DFT results

Calculations on TlGaS2 (I222) with GGA-PBEsol yield an electron effective mass of 0.31 mₑ.

Calculations on Sr₈N₄O (F4̄3m) with DFT-LDA yield an electron effective mass of 0.75 mₑ.

Calculations on Cs2RbAg3As2 (R-3m) with OFR2 yield an electron effective mass of 0.43 mₑ.

With HSE06 hybrid DFT, we obtain for Al₂Ga₃P₄Sb (Imm2) an electron effective mass of 0.22 mₑ.

With rVV10, we obtain for a sheet of MgSn3O4 (C2/m) (1 layer) an electron effective mass of 0.78 mₑ.

With r2SCAN meta-GGA, we obtain for SnCsF₂Br (Cm) (remark: doubtful) an electron effective mass of 0.94 mₑ.

With TM, we obtain for ZrMgLi₂Se₄ (P2/m) an electron effective mass of 0.37 mₑ.

Calculations on CdHg3SSe3 (Amm2) with HSE06 hybrid DFT (remark: doubtful: the gap is so narrow that the bands may be inverted) yield an electron effective mass of 0.03 mₑ.